Calculated properties

Compound  Space group  System  Functional  Remark  DOS near EF (about ±0.4 eV) [states/eV per atom]
Al7GaAs8  C2/m  Al_i^× defect, 32 atoms per supercell  DFT (PBEsol)  -  0.209
Al2InBSb4  R3m  -  r2SCAN meta-GGA  doubtful  0.058
AlCuAg  Imm2  Cd_Al defect, 11.1% Cd-doped  DFT (PBEsol)  -  0.235
PtZrSe4  P-3m1  Sb_Pt defect, 1 out of 4  DFT-LDA  doubtful  0.235
Cd2SrPSb  P3m1  Sb_Cd^× defect (4-fold site), 30 atoms per supercell  DFT (PBEsol)  -  0.139
NiPtTe2  R3m  with +1% equibiaxial strain applied parallel to (0001)  vdW-DF  -  0.536
GaCr2C MAX phase  P63/mmc  -  DFT (PBEsol)  -  0.896
hexagonal Ta5Si3  -  C_i^× defect, 32 atoms per supercell  BLYP  -  0.470